Computed values

r2SCAN meta-GGA predicts that monoclinic IrCoCr2C (C2/m) (remark: doubtful: it includes the strain energy of another functional's geometry) has a ΔH_mix relative to Cr2Ir2C (R-3m) and Cr2Co2C (R-3m) of 39.56 meV atom⁻¹.